## Cu$_2$O$_3$H$_3$Cl in Pnma
r2SCAN results
remark: without LO-TO splitting
top zone-centre optical mode: 3536 cm⁻¹

## Pb2(SO4)F2 in C2/c
r2SCAN results
remark: without LO-TO splitting
top zone-centre optical mode: 1130 cm⁻¹

## strontium manganese tin oxide (Sr$_2$Mn$_2$SnO$_8$) in C2/m
r2SCAN+U results
remark: without LO-TO splitting
top zone-centre optical mode: 662 cm⁻¹

## C14H10Li2O6 in P21/c
r2SCAN+rVV10 results
remark: without LO-TO splitting
top zone-centre optical mode: 3506 cm⁻¹

## URuGa in P-62m
r2SCAN results
remark: without LO-TO splitting
top zone-centre optical mode: 241 cm⁻¹

## BaMn$_2$P$_4$O$_{14}$ in P$\bar{1}$
r2SCAN+U results
remark: without LO-TO splitting
top zone-centre optical mode: 1254 cm⁻¹

## BaGeOF4 in Pbcm
r2SCAN results
remark: without LO-TO splitting
top zone-centre optical mode: 851 cm⁻¹

## vanadium oxide (V$_4$O$_9$) in C2/m
r2SCAN+U results
remark: without LO-TO splitting
top zone-centre optical mode: 1062 cm⁻¹

## VSb$_3$Se$_8$ in R$\bar{3}$m
r2SCAN+rVV10 results
remark: without LO-TO splitting
top zone-centre optical mode: 273 cm⁻¹

## Ba(OH)Br·2H2O in P4/nmm
r2SCAN+rVV10 results
remark: without LO-TO splitting
top zone-centre optical mode: 3839 cm⁻¹

## ZnCoSnO4 in Imma
r2SCAN+U results
remark: without LO-TO splitting
top zone-centre optical mode: 644 cm⁻¹

## Li2Ag2TiS4 in I-42m
r2SCAN results
remark: without LO-TO splitting
top zone-centre optical mode: 416 cm⁻¹

## cobalt gold oxide (CoAuO$_2$) in R$\bar{3}$m
r2SCAN+U results
remark: without LO-TO splitting
top zone-centre optical mode: 682 cm⁻¹

## TiCr$_3$La$_3$BaO$_{12}$ in Pmmm
r2SCAN+U results
remark: has imaginary modes; without LO-TO splitting
top zone-centre optical mode: 773 cm⁻¹

## Ba3FeSbO7 in I4mm
r2SCAN+U results
remark: without LO-TO splitting
top zone-centre optical mode: 694 cm⁻¹

## Sr7Mn4O15 in P21/c
r2SCAN+U results
remark: without LO-TO splitting
top zone-centre optical mode: 816 cm⁻¹